Computed values

rVV10 gives Zr₄N₄At₃Br in Fmm2 a Hill shear modulus of 25.45 GPa, a Young's modulus (Voigt–Reuss–Hill average) of 63.44 GPa and a ν_VRH of 0.246.

PET-OMAD-S+D3(BJ) (machine-learned potential) predicts that RbKO in P42/mmc has a mean atomic volume of 21.9 A^3/atom.